We ran r²SCAN on a (100)-oriented surface of Pd2InSb [P21/c] (7.9 Å film) (remark: doubtful) and found that its DOS within ~0.2 eV of EF is 0.436 states/eV per atom.
When ScHf4Zn5 [P4/mmm] is calculated with HSE06, the DOS within ~0.2 eV of EF is 0.356 states/eV per atom.
We ran GGA-PBEsol on a (101)-oriented surface of TaRu3Ge2 [P4/mmm] (11.4 Å film) and found that its DOS within ~0.2 eV of EF is 0.547 states/eV per atom.
We ran SCAN+rVV10 on ZrTi2Te6 [P-31m] and found that its DOS within ~0.2 eV of EF is 0.402 states/eV per atom.
When a (110)-oriented surface of Heusler ScCu2Al (6.5 Å film) is calculated with r²SCAN, the DOS within ~0.2 eV of EF is 0.520 states/eV per atom.
When HgSnBi2 [R-3m] is calculated with HSE12, the DOS within ~0.2 eV of EF is 0.480 states/eV per atom and the average Fermi velocity is 11.66 10⁵ m/s.
When a (100)-oriented surface of WRhPtNi [I-4m2] (7.6 Å film) is calculated with vdW-DF, the DOS within ~0.2 eV of EF is 1.100 states/eV per atom.
We ran r²SCAN on a (110)-oriented surface of YTi2Ru3 [P4/mmm] (4.4 Å film) (remark: doubtful) and found that its DOS within ~0.2 eV of EF is 0.955 states/eV per atom.
We ran r²SCAN on a (110)-oriented surface of Nb4N5 [I4/m] (4.8 Å film) and found that its DOS within ~0.2 eV of EF is 0.327 states/eV per atom.
We ran HSE12s on a (001)-oriented surface of Ir2Pt [Cmcm] (9.6 Å film) and found that its DOS within ~0.2 eV of EF is 0.987 states/eV per atom.
When a (100)-oriented surface of V8Mo [I4/mmm] (4.5 Å film) is calculated with r2SCAN+SOC, the DOS within ~0.2 eV of EF is 0.887 states/eV per atom.
When the (110) surface of IrNiSi [F-43m] (11.5 Å film) is calculated with GGA-PBEsol, the DOS within ~0.2 eV of EF is 0.580 states/eV per atom.
We ran GGA-PBEsol on the (110) surface of Y8RuCu2 [C2/m] (9.6 Å film) and found that its DOS within ~0.2 eV of EF is 1.216 states/eV per atom.
We ran GGA-PBEsol on a (001)-oriented surface of Pt3Au2Cu4 [C2/m] (15.6 Å film) and found that its DOS within ~0.2 eV of EF is 0.523 states/eV per atom.
When a (10-10)-oriented surface of Mo2CrRuN4 [P-3m1] (4.9 Å film) is calculated with r²SCAN, the DOS within ~0.2 eV of EF is 0.671 states/eV per atom.
When a (11-20)-oriented surface of Ta3Cu2Al3 [P3m1] (8.7 Å film) is calculated with HSE06, the DOS within ~0.2 eV of EF is 0.419 states/eV per atom.
We ran r2SCAN+D3(BJ) on Sr4Ag [I4/m] and found that its DOS within ~0.2 eV of EF is 1.159 states/eV per atom.
When a (100)-oriented surface of Ta4MoC4 [I4/m] (13.8 Å film) is calculated with r²SCAN, the DOS within ~0.2 eV of EF is 0.354 states/eV per atom.
We ran mBEEF on TaNb8 [I4/mmm] and found that its DOS within ~0.2 eV of EF is 1.475 states/eV per atom.
We ran WC on the (100) surface of Pd3Ag4 [Immm] (7.0 Å film) and found that its DOS within ~0.2 eV of EF is 0.484 states/eV per atom.
When a 2D sheet of monoclinic 1T'-tungsten ditelluride (1 layer) is calculated with rev-vdW-DF2, the DOS within ~0.2 eV of EF is 0.157 states/eV per atom.
We ran GGA-PBEsol on the (001) surface of PdNi4 [C2/m] (5.3 Å film) and found that its DOS within ~0.2 eV of EF is 1.865 states/eV per atom, its near-EF spin polarization is -79.97 % and its maximum spin magnetic moment on a single atom is 0.799 μ_B.
When Ti4FeNi [Cmmm] is calculated with HSE06, the DOS within ~0.2 eV of EF is 0.640 states/eV per atom.
We ran GGA-PBEsol on the (100) surface of ScZr2Zn5 [I4/mmm] (6.6 Å film) and found that its DOS within ~0.2 eV of EF is 0.842 states/eV per atom.
When Y3Ni2AuIn3 [P-62m] is calculated with HISS, the DOS within ~0.2 eV of EF is 0.445 states/eV per atom.
When the (010) surface of WMoGeSi3 [Cmcm] (11.9 Å film) is calculated with GGA-PBEsol, the DOS within ~0.2 eV of EF is 0.483 states/eV per atom.
We ran GGA-PBEsol on a (100)-oriented surface of SrMg2In6 [Immm] (4.4 Å film) and found that its DOS within ~0.2 eV of EF is 0.398 states/eV per atom.
When a (110)-oriented surface of HfNbMn2 [P4/mmm] (4.3 Å film) is calculated with LDA, the DOS within ~0.2 eV of EF is 1.446 states/eV per atom, the near-EF spin polarization is -44.96 % and the maximum spin magnetic moment on a single atom is 1.393 μ_B.
When a (100)-oriented surface of ordered InAs0.5Sb0.5 [P4/nmm] (8.5 Å film) is calculated with r2SCAN+D3(BJ) (remark: doubtful), the DOS within ~0.2 eV of EF is 0.342 states/eV per atom.
We ran SOGGA on the (001) surface of Zr8Bi [I4/mmm] (8.4 Å film) and found that its DOS within ~0.2 eV of EF is 1.583 states/eV per atom.
When a (11-20) film of PtNiO2 (about 7 Å thick (on the ordered crystal's own axes), with Co for the outermost Ni) is calculated with r²SCAN, the DOS within ~0.2 eV of EF is 0.383 states/eV per atom, the near-EF spin polarization is 68.49 % and the maximum spin magnetic moment on a single atom is 2.170 μ_B.
When a (001)-oriented surface of GaAl2PAs2 [Immm] (11.3 Å film) is calculated with GGA-PBEsol, the DOS within ~0.2 eV of EF is 0.306 states/eV per atom.